Calculated properties

| Crystal | Symmetry | System | Method | Result |
|---|---|---|---|---|
| BiSbSTe2 | R3m | - | DFT (LDA) | cell volume per atom 29.0 Å³/atom |
| CuCo$_3$ | I4/mmm | -0.8% biaxial strain parallel to (110) | PET-OMat-S (machine-learned potential) | total energy per atom referenced to zero strain 1.493 meV atom⁻¹; mean in-plane stress σ$_∥$ (positive = tensile) -2.694 GPa |
| InGa2AlS6 | R3 | - | MACE-MPA-0 (machine-learned potential) | cell volume per atom 19.4 Å³/atom |
| ordered ZnS$_{0.5}$Se$_{0.5}$ | Ima2 | - | DFT-PBE | volumetric mass density 4.604 g cm⁻³; mean nearest-neighbour distance 2.391 Å; cell length a 7.900 Å; cell parameter along the b axis 7.903 Å; c 11.17 Å |